Calculated properties

W-site-doped 2H-WSe2 (P63/mmc) with an atomic ratio Ru/(W + Ru) of 4.17% (6.7×10²⁰ cm⁻³), bulk layered material, dopants in the neutral charge state, periodically repeated, pristine-host r2SCAN+rVV10 cell, C2v (mm2) point symmetry at the dopant site, without SOC | r²SCAN on r²SCAN+rVV10 geometries (remark: not checked against measurements; another form is close in energy, and other methods may prefer it) | CB group velocity divided by that of the pristine host, corrected for supercell folding and taken at the level one electron per impurity atom would reach: 1.01 | spectral weight of the unfolded conduction band at the level corresponding to one electron per dopant: 61 % | relative Ru weight in conduction-band states at the one-electron-per-dopant filling level: 3.8 % | contribution of the replaced host atom to the conduction band before doping, at the Fermi level for one electron per dopant: 3.2 %
InSb (F-43m) with S replacing 1.56% of the Sb atoms (2.3×10²⁰ cm⁻³), non-SOC calculation, ordered array of charge-neutral dopants, undoped r2SCAN+rVV10 cell parameters | TASK on r²SCAN geometries (remark: not checked against measurements) | doped-to-undoped band velocity ratio at the Fermi surface, corrected for supercell band folding: 0.96 | fraction of spectral weight remaining in the unfolded band at the Fermi surface (FS): 95 % | S character of the band at the Fermi surface: 1.6 % | fraction of the band on the replaced host atom prior to doping, at the Fermi surface: 0.8 %
S-site-doped 2H-MoS2 (P63/mmc) with an atomic ratio Te/(S + Te) of 1% (3.7×10²⁰ cm⁻³), periodically doped bulk layered solid, neutral dopants, cell held at the pristine r2SCAN+rVV10 size and shape, no spin-orbit interaction | r²SCAN on r²SCAN+rVV10 geometries (remark: not checked against measurements) | CB group velocity divided by that of the pristine host, corrected for supercell folding and taken at the level one electron per impurity atom would reach: 1.02 | spectral weight of the unfolded conduction band at the level corresponding to one electron per dopant: 98 % | relative Te weight in conduction-band states at the one-electron-per-dopant filling level: 0.8 % | contribution of the replaced host atom to the conduction band before doping, at the Fermi level for one electron per dopant: 0.3 %
3C-SiC (space group F-43m) with 1.56% of the C atoms replaced by Mg (7.6×10²⁰ cm⁻³), ordered doping, neutral 3m-symmetry centers, lattice parameters constrained to undoped r2SCAN values, excluding spin-orbit coupling | HSE06 on r²SCAN geometries (remark: not checked against measurements; another form is close in energy, and other methods may prefer it) | band velocity relative to the undoped band's, corrected for the dopant array's band folding, valence band, at the level one hole per dopant would reach: 0.90 | Bloch spectral weight retained by the unfolded valence band at the level corresponding to one hole per dopant: 83 % | Mg share of the valence band at the Fermi level for one hole per dopant: 0.1 % | original-atom share of the valence band before doping at the one-hole-per-dopant level: 1.1 %
Zn2SnO4 (P4122) with 25% Ta substitution for Sn (3.1×10²¹ cm⁻³), without spin-orbit coupling, periodic arrangement of neutral dopant atoms, undoped bulk r2SCAN cell dimensions | LAK on r²SCAN geometries (remark: not checked against measurements; the mass is rough, as the band is strongly mixed) | doped-to-undoped band velocity ratio at the Fermi surface, corrected for supercell band folding: 0.77
F-43m AlAs with [C_As] = 1.4×10²¹ cm⁻³ (6.25% of As sites), without spin-orbit coupling, periodic arrangement of neutral dopant atoms, undoped bulk r2SCAN cell dimensions | TASK on r²SCAN geometries (remark: not checked against measurements) | doped-to-undoped band velocity ratio at the Fermi surface, corrected for supercell band folding: 1 | fraction of spectral weight remaining in the unfolded band at the Fermi surface (FS): 89 % | C character of the band at the Fermi surface: 1.5 % | fraction of the band on the replaced host atom prior to doping, at the Fermi surface: 5.2 %
cubic SrTiO3 (Pm-3m) with Y/(Y+Sr) = 12.5% (2.1×10²¹ cm⁻³), without spin-orbit coupling, periodic arrangement of neutral dopant atoms, undoped bulk r2SCAN cell dimensions | LAK on r²SCAN geometries (remark: not checked against measurements; forms that distort the whole host were lower) | doped-to-undoped band velocity ratio at the Fermi surface, corrected for supercell band folding: 0.96 | fraction of spectral weight remaining in the unfolded band at the Fermi surface (FS): 99 % | Y character of the band at the Fermi surface: 0.6 % | fraction of the band on the replaced host atom prior to doping, at the Fermi surface: 0.1 %
In2O3 (Ia-3) doped with tantalum to 4.8×10²⁰ cm⁻³ (1.56% of the indium sites), periodic supercell, dopant charge state q = 0, site next to 6 O, undoped r2SCAN cell parameters, site point group 2, SOC not included | r²SCAN (remark: not checked against measurements; another form is close in energy, and other methods may prefer it) | doped-to-undoped band velocity ratio at the Fermi surface, corrected for supercell band folding: 0.99 | fraction of spectral weight remaining in the unfolded band at the Fermi surface (FS): 98 % | Ta character of the band at the Fermi surface: 0.3 % | fraction of the band on the replaced host atom prior to doping, at the Fermi surface: 0.8 %
ZnSe (F-43m) with Cl on 3.12% of the Se sites (6.9×10²⁰ cm⁻³), periodic array of neutral dopants, at the undoped r2SCAN lattice, no spin-orbit coupling | TASK on r²SCAN geometries (remark: not checked against measurements) | doped-to-undoped band velocity ratio at the Fermi surface, corrected for supercell band folding: 0.98 | fraction of spectral weight remaining in the unfolded band at the Fermi surface (FS): 93 % | Cl character of the band at the Fermi surface: 2.6 % | fraction of the band on the replaced host atom prior to doping, at the Fermi surface: 1.7 %
arsenic-doped P6₃mc ZnO with 1.39% substitution on the zinc sublattice (5.9×10²⁰ dopant atoms/cm³), periodic charge-neutral dopants, lattice of the undoped crystal from r2SCAN, site point group m, no spin-orbit coupling | LAK on r²SCAN geometries (remark: not checked against measurements; another form is close in energy, and other methods may prefer it) | doped-to-undoped band velocity ratio at the Fermi surface, corrected for supercell band folding: 0.94 | fraction of spectral weight remaining in the unfolded band at the Fermi surface (FS): 93 % | As character of the band at the Fermi surface: 1.4 % | fraction of the band on the replaced host atom prior to doping, at the Fermi surface: 0.7 %
InSb (F-43m) with Y replacing 3.12% of the In atoms (4.5×10²⁰ cm⁻³), non-SOC calculation, ordered array of charge-neutral dopants, undoped r2SCAN+rVV10 cell parameters | r²SCAN (remark: not checked against measurements) | CB group velocity divided by that of the pristine host, corrected for supercell folding and taken at the level one electron per impurity atom would reach: 0.96 | spectral weight of the unfolded conduction band at the level corresponding to one electron per dopant: 92 % | relative Y weight in conduction-band states at the one-electron-per-dopant filling level: 1.5 % | contribution of the replaced host atom to the conduction band before doping, at the Fermi level for one electron per dopant: 1.7 %
F-43m BP with [Ge_B] = 2.7×10²¹ cm⁻³ (6.25% of B sites), without spin-orbit coupling, periodic arrangement of neutral dopant atoms, undoped bulk r2SCAN cell dimensions | HSE06 on r²SCAN geometries (remark: not checked against measurements) | doped-to-undoped band velocity ratio at the Fermi surface, corrected for supercell band folding: 1.03 | fraction of spectral weight remaining in the unfolded band at the Fermi surface (FS): 88 % | Ge character of the band at the Fermi surface: 8.5 % | fraction of the band on the replaced host atom prior to doping, at the Fermi surface: 2.4 %
Bi-doped GaN (P63mc, 6.25% of N sites substituted, 2.7×10²¹ cm⁻³), without spin-orbit coupling, periodic arrangement of neutral dopant atoms, undoped bulk r2SCAN cell dimensions | LAK on r²SCAN geometries (remark: not checked against measurements; the doped cell is a semimetal) | CB group velocity divided by that of the pristine host, corrected for supercell folding and taken at the level one electron per impurity atom would reach: 0.94 | spectral weight of the unfolded conduction band at the level corresponding to one electron per dopant: 53 % | relative Bi weight in conduction-band states at the one-electron-per-dopant filling level: 0.5 % | contribution of the replaced host atom to the conduction band before doping, at the Fermi level for one electron per dopant: 4.0 %
F-43m AlAs with [Si_Al] = 1.4×10²¹ cm⁻³ (6.25% of Al sites), without spin-orbit coupling, periodic arrangement of neutral dopant atoms, undoped bulk r2SCAN cell dimensions | TASK on r²SCAN geometries (remark: not checked against measurements) | doped-to-undoped band velocity ratio at the Fermi surface, corrected for supercell band folding: 0.87 | fraction of spectral weight remaining in the unfolded band at the Fermi surface (FS): 70 % | Si character of the band at the Fermi surface: 18 % | fraction of the band on the replaced host atom prior to doping, at the Fermi surface: 3.8 %
GaP (F-43m) with B replacing 3.12% of the Ga atoms (7.7×10²⁰ cm⁻³), without spin-orbit coupling, periodic arrangement of neutral dopant atoms, undoped bulk r2SCAN cell dimensions | HSE06 on r²SCAN geometries (remark: not checked against measurements) | CB group velocity divided by that of the pristine host, corrected for supercell folding and taken at the level one electron per impurity atom would reach: 0.96 | spectral weight of the unfolded conduction band at the level corresponding to one electron per dopant: 87 % | relative B weight in conduction-band states at the one-electron-per-dopant filling level: 2.8 % | contribution of the replaced host atom to the conduction band before doping, at the Fermi level for one electron per dopant: 1.9 %
rutile GeO2 (P42/mnm) with Sb at 2.08% of the Ge positions and a dopant density of 7.5 × 10²⁰ /cm³, without spin-orbit coupling, periodic arrangement of neutral dopant atoms, undoped bulk r2SCAN cell dimensions | r²SCAN (remark: not checked against measurements) | doped-to-undoped band velocity ratio at the Fermi surface, corrected for supercell band folding: 0.99 | fraction of spectral weight remaining in the unfolded band at the Fermi surface (FS): 96 % | Sb character of the band at the Fermi surface: 4.7 % | fraction of the band on the replaced host atom prior to doping, at the Fermi surface: 1.2 %